[ωB97M-V//ωB97X-D3(BJ)] gas-phase dissociation SiCl2(NMe2)⁺ → SiCl2 + NMe2⁺ (remark: not checked against measurements; a ground state's spin is unsure; the ion is taken intact, though it has a lower isomer): ΔE_diss(0 K) = 4.38 eV
[ωB97M-V//ωB97X-D3(BJ)] gas-phase fragmentation of SiBrI2⁺ to Br⁺ and neutral SiI2 (remark: not checked against measurements): ΔE_diss(0 K) = 6.52 eV
[ωB97M-V//ωB97X-D3(BJ)] gas-phase fragmentation of IrF4⁺ to F⁺ and neutral IrF3 (remark: not checked against measurements; a ground state's spin is unsure): ΔE_diss(0 K) = 8.93 eV
[ωB97M-V//ωB97X-D3(BJ)] gas-phase dissociation GeHMeCl⁻ → GeMeCl⁻ + H (remark: not checked against measurements): ΔE_diss(0 K) = 2.95 eV
[ωB97M-V//ωB97X-D3(BJ)] the gas-phase dissociation CoF(CO)2⁻ → Co(CO)2 + F⁻ (remark: not checked against measurements; the double hybrid and the other functionals disagree; unsure, as CCSD(T) disagrees; spin-contaminated): ΔE_diss(0 K) = 2.76 eV
[ωB97M-V//ωB97X-D3(BJ)] the gas-phase dissociation RuClBr⁺ → RuBr⁺ + Cl (remark: not checked against measurements): ΔE_diss(0 K) = 2.37 eV
[ωB97M-V//ωB97X-D3(BJ)] gas-phase dissociation MoCp(CO)2⁺ → Mo(CO)2⁺ + Cp (remark: not checked against measurements; a ground state's spin is unsure): ΔE_diss(0 K) = 4.32 eV
[ωB97M-V//ωB97X-D3(BJ)] gas-phase dissociation TeCl(NHMe)⁻ → Te(NHMe) + Cl⁻ (remark: not checked against measurements): ΔE_diss(0 K) = 0.63 eV
[ωB97M-V//ωB97X-D3(BJ)] gas-phase dissociation As(iPr)Cl2⁻ → As(iPr)Cl + Cl⁻ (remark: not checked against measurements): ΔE_diss(0 K) = 1.16 eV
[ωB97M-V//ωB97X-D3(BJ)] gas-phase fragmentation of PtOCl⁺ to O⁺ and neutral PtCl (remark: not checked against measurements): ΔE_diss(0 K) = 6.86 eV
[ωB97M-V//ωB97X-D3(BJ)] gas-phase dissociation GaCl2(NHtBu)⁻ → GaCl(NHtBu)⁻ + Cl (remark: not checked against measurements): ΔE_diss(0 K) = 3.15 eV
[ωB97M-V//ωB97X-D3(BJ)] gas-phase dissociation SiH3(OSiMe3)⁺ → SiH2(OSiMe3) + H⁺ (remark: not checked against measurements): ΔE_diss(0 K) = 8.08 eV